Computed values

formula	symmetry	system	functional	remark	calculated energy band gap [eV]
OsThSi3	I4mm	(100) facet, slab thickness = 10.5 Å	HSE06	-	0.00
GaPtS	P2_1	-	rev-vdW-DF2	-	0.23
In2CuSb2	P2_1/c	(001) facet, slab thickness = 5.6 Å	HSE06	-	0.00
Sc8C2O	C2/m	(110) facet, slab thickness = 11.2 Å	HSEsol	-	0.00
FeIr2	C2/m	(100) surface, 9.3 Å film	PBEsol+DMFT	not the ground state	0.00
Nb2Hf2SeS3Te4	P1	-	HSE06+D3(BJ)	-	0.00
Ag3NbSe3Te	R3m	-	N12-SX	-	2.06
A15 CoV3	-	-	LDA	-	0.00
Sn5PbSe6	C2/m	(010) facet, slab thickness = 19.0 Å	HSE06	-	0.16
Sc5SiS4	I4/m	-	PBEsol	-	0.00
Pd2Ti3	P4/mmm	-	HSEsol	-	0.00
Ag4Pt5	I4/mmm	(110) facet, slab thickness = 12.0 Å	r²SCAN+SOC	-	0.00